Q: What does optB88-vdW//rev-vdW-DF2 give for the reaction Co(CO)3(NO)(g) + Al(CH3)3(g) → CoAl(s) + HCN(g) + 4 CO(g) + 2 H2(g) + CH4(g) (remark: this method missed its lab check, putting depositions too far uphill)?
A: The electronic reaction energy is 2.34 eV, the reaction free energy with each gas at 1 bar (200 °C) is -1.72 eV, the reaction free energy with each gas at 1 bar (300 °C) is -2.45 eV and the reaction free energy with each gas at 1 bar (400 °C) is -3.17 eV.

Task: estimate the r²SCAN on r²SCAN+rVV10 geometries result for a Si atom (bonded to 2 Cl, and to 2 Si of the surface) of intact adsorbed SiCl2 on unpassivated silicon (100) in the p(2×2) tilted-dimer structure (coverage 0.85 per nm²) (remark: at best metastable, as a reacted form is lower).
Answer: Bader charge of Si (ground state) 1.31 e, Bader charge of Si (with the core hole, counting its charge) 0.42 e and adsorbate's gain of Bader electrons with the core hole (which overstates the charge transfer) 1.26

Q: What does HSE06 on r²SCAN geometries give for an In atom (neighbours O at 2.14, 2.14, 2.15, 2.17 and 2.25 Å; nearest metal In at 3.19 Å; 4.31 Å from the defect) at an O vacancy holding one H (charge 0; as H on metal; the missing O was bonded to 1 In, 1 Ga and 1 Zn; nearest metals Ga at 1.8 Å, In at 2.0 Å, Zn at 2.5 Å, Zn at 2.8 Å and Ga at 3.6 Å) in InGaZnO4 with an amorphous structure (remark: a learned potential made the glass; it may ionize in a larger cell; this form is never the stable one in HSE06)?
A: The net s spin on the atom (in its PAW sphere) is 0.003 electrons, the net p spin on the atom (in its PAW sphere) is 0.001 electrons and the net d spin on the atom (in its PAW sphere) is 0.000 electrons.

Q: What does HSE give for C incorporated on the Si sublattice in beta-Si3N4 (charge -1, spin 1/2, about C1 symmetry, nucleus: Si with 4 N at 1.72 to 1.77 Å, 3.0 Å from the atom with the most spin) (remark: this charge is never the stable one; the isotropic part lacks core polarization)?
A: The isotropic ²⁹Si hyperfine coupling a is -75.5 MHz and the axial ²⁹Si hyperfine coupling b (A∥ = a + 2b) is -4.13 MHz.

Q: What does rev-vdW-DF2//r²SCAN+rVV10 give for MoCl5 adsorbed on a full inhibitor layer of acetic acid (bound by AcOH → C2H3O2* + ½ H2; 7.6 per nm²) on Ru(0001) (clean surface) (1.57 nm² cell) (remark: not checked against measurements; the adsorbed precursor is ionized, so this holds only at about one per cell)?
A: The molecular adsorption energy (negative if bound) is -1.35 eV.

Task: estimate the PBEsol on r²SCAN+rVV10 geometries result for a shorted capacitor of wurtzite AlN (0001) between Al(111) electrodes (10 cation planes thick, fcc Al strained to fit the film, abrupt single-domain model) (remark: the same calculation in HSE06 missed its lab check; an electrode reconstructed).
Answer: electron barrier (interface that the polarization points away from) 1.81 eV, electron barrier (interface that the polarization points toward) 1.88 eV, hole barrier (interface that the polarization points away from) 2.41 eV and hole barrier (interface that the polarization points toward) 2.34 eV

Q: What does r²SCAN give for an O atom (bonded to 4 Zn; 3.86 Å from the defect) at interstitial H (charge -1; as a hydroxyl; nearest metals Zn at 2.3 Å, Zn at 2.4 Å, Zn at 2.4 Å, Zn at 2.5 Å and In at 2.8 Å) in amorphous In-Zn oxide (In:Zn = 1:5) (remark: such values missed their lab check; a learned potential made the glass; it may ionize in a larger cell; metals trap two of the electrons, and in HSE06 such forms are almost never as stable as charge +1)?
A: The quadrupole coupling C_Q of ¹⁷O is 2.52 MHz and the field-gradient asymmetry η is 0.88.

Q: What does r²SCAN give for Lu-substituted R3m InGaZnO4 (Zn-site fraction 6.25%, dopant density 7.7×10²⁰ cm⁻³) (crystal with Ga and Zn in separate layers, periodic array of neutral dopants, at the undoped r2SCAN lattice, no spin-orbit coupling) (remark: the same calculation in HSE06 missed its lab check)?
A: The computed change in the band gap (undoped host with as many electrons in jellium) is -0.001 eV, the rise of the absorption edge (undoped host with as many electrons in jellium) is 1.007 eV, the optical effective mass (undoped host with as many electrons in jellium) is 0.390 m_e and the unscreened plasma energy (undoped host with as many electrons in jellium) is 1.65 eV.

Task: estimate the GGA-PBEsol result for γ-CuBe (r2SCAN structure).
Answer: mean Fermi velocity 11.6 ×10⁵ m/s

Q: What does r²SCAN+rVV10 give for Au_4 on clean α-Al2O3(0001) (lowest heaped or upright form)?
A: The shortest Au-Au distance within the cluster is 2.52 Å, the shortest distance to a surface O atom is 2.18 Å, the net Bader charge on the cluster is -0.27 e, the net Hirshfeld spin moment on the cluster is 0.0 μB and the adhesion energy against the free cluster frozen in this shape (positive if bound) is 3.36 eV.

Task: estimate the r²SCAN+rVV10 result for a free-standing (111) film of 5 cation layers cut from polar orthorhombic (Pca21) Hf0.5Zr0.5O2 (polar axis c, Hf and Zr in alternate planes, 1×2 cell, with 3 × (OH⁻ added on the positive face and H⁺ added on the negative face) per 91 Å² cell) (remark: not checked against measurements).
Answer: change from the bulk in the spacing between cation layers 1 and 2 (counted from the polarization's positive face) -1.0 %, change from the bulk in the spacing between cation layers 2 and 3 (counted from the polarization's positive face) -1.2 %, change from the bulk in the spacing between cation layers 3 and 4 (counted from the polarization's positive face) -0.4 % and change from the bulk in the spacing between cation layers 4 and 5 (counted from the polarization's positive face) -0.3 %

Task: estimate the r²SCAN+rVV10 result for one He atom in amorphous Ta2O5 (at one cell's bottleneck, in a ring of 5 Ta and 5 O atoms, centred 1.8 Å from the nearest atom of the undisturbed glass, closest contact He to O 2.06 Å) (remark: a learned potential made the glass; the barrier is only a lower bound for its path).
Answer: length of the hop over the barrier 3.1 Å, largest net move of an atom of the glass in the hop over the barrier 0.3 Å, barrier of that single hop from its shallower side (at coarser settings) 0.07 eV and barrier of that single hop from its deeper side (at coarser settings) 0.57 eV

Task: estimate the r²SCAN-D4//ωB97X-D3(BJ) result for the gas-phase dissociative electron attachment e⁻ + PH(tBu) → P(tBu) + H⁻ (remark: not checked against measurements).
Answer: thermochemical threshold energy at 0 K 2.51 eV

Q: What does r²SCAN give for Ir in #225 (in compression along [111], other stresses relaxed)?
A: The transverse strain (perpendicular to the load and to [1-10], at 0.8% compressive strain) is 0.2 %, the transverse strain (perpendicular to the load and to [1-10], at 2% compressive strain) is 0.4 %, the transverse strain (perpendicular to the load and to [1-10], at 4% compressive strain) is 1.0 %, the transverse strain (perpendicular to the load and to [1-10], at 6% compressive strain) is 1.6 % and the transverse strain (perpendicular to the load and to [1-10], at 8% compressive strain) is 2.3 %.

Task: estimate the r²SCAN+rVV10 result for calcium and molybdenum co-doped o-HfO2 (Pbcn), dopant contents 6.25% Ca and 6.25% Mo of cation sites (stress-free, one quasi-random Hf28Ca2Mo2O64 cell).
Answer: effective coordination number of Ca 5.9, mean bond length of Ca 2.272 Å, effective coordination number of Hf 5.7, mean bond length of Hf 2.075 Å, effective coordination number of Mo 5.2 and mean bond length of Mo 1.891 Å

Q: What does r²SCAN give for an O atom (bonded to 4 Zn; 2.73 Å from the defect) at interstitial H (charge -1; as H on metal; nearest metals Zn at 1.6 Å, Zn at 1.7 Å, Zn at 2.7 Å, Zn at 3.0 Å and Zn at 3.0 Å) in a-InGaZnO (In:Ga:Zn = 1:3:6) (remark: not checked against measurements; a learned potential made the glass; usually not the lowest form at this charge; without the cell's charged background, about 0.2 eV higher per unit of positive charge; with the core hole its sign may differ)?
A: The initial-state O 1s binding-energy shift (relative to its element's mean in the defect-free film) is 0.05 eV and the initial-state O 1s binding-energy shift (relative to the same atom without the defect) is -0.45 eV.

Task: estimate the RPBE result for the jump of one solute Mg atom into a neighboring Nb vacancy in Nb in Im-3m (2.86 Å jump with fractional vector 0.5, 0.5, 0.5) (remark: not checked against measurements).
Answer: energy barrier 0.51 eV

Task: estimate the RPBE//r²SCAN+rVV10 result for the etch reaction AlF3(s) + 2 THF(g) → AlF3(THF)2(g) of bulk solid AlF3 in R-3c (remark: only r2SCAN+rVV10 has a lab check's verdict).
Answer: overall reaction energy per atom removed 0.40 eV

Q: What does RPBE ΔSCF on r²SCAN+rVV10 geometries give for an In atom (in CH3In; bonded to C, and to 4 Mo of the surface) of reacted InMe3 (split into CH3In (on Mo) and 2 × CH3 (on Mo)) on bare Mo(110) slab (coverage 0.89 per nm²) (remark: its lab check passed, but had no case like this; its calibration, in a metal, may not carry over; other products may be lower)?
A: The core-level In 3d5/2 binding energy (from the Fermi level, calibrated to one measured line) is 443.50 eV.

Q: What does GGA-PBEsol give for diffusion of Zr-site Ge via Zr vacancies in monoclinic ZrO2 in #14 (path: the lowest for long-range travel along one line, charge -4) (remark: not checked against measurements)?
A: The migration barrier is 2.39 eV.

Q: What does DFT-LDA give for wurtzite GaN with La on 16.7% of the cation sites ((0001) film at -2% biaxial strain, one quasi-random Ga40La8N48 cell) (remark: not checked against measurements)?
A: The electromechanical coupling kt² is 1.4 %.

Q: What does harmonic transition-state theory on RPBE//rev-vdW-DF2 give for the reaction SiHF2* → SiF2* + H* on Ni/Si-terminated NiSi(111)?
A: The log10 of the forward rate constant in s⁻¹ (200 °C) is 8.2, the log10 of the forward rate constant in s⁻¹ (300 °C) is 8.9, the log10 of the forward rate constant in s⁻¹ (400 °C) is 9.4 and the log10 of the backward rate constant in s⁻¹ (300 °C, per site at unit coverages) is 5.1.

Task: estimate the r²SCAN+rVV10 result for CH2F2 adsorbed on α-cristobalite SiO2(101) with 4.9 single silanols per nm² (coverage 0.61 per nm², intact) (remark: this method missed its lab check).
Answer: adsorption energy (negative if bound) -0.36 eV

Q: What does DFT-LDA give for HfO2:Sr (Pca2₁, 3.12% cation-site substitution, 1.56% of O sites vacant for charge balance) ((001) film at +2% biaxial strain, one quasi-random Hf31SrO63 cell, single domain, axis 1 the long one and 3 along the polarization as counted from fluorite) (remark: not checked against measurements)?
A: The piezoelectric constant e33 is -2.00 C/m², the piezoelectric constant e31 is -2.19 C/m², the piezoelectric constant e32 is -1.70 C/m², the piezoelectric constant e15 is -0.44 C/m² and the piezoelectric constant e24 is 0.47 C/m².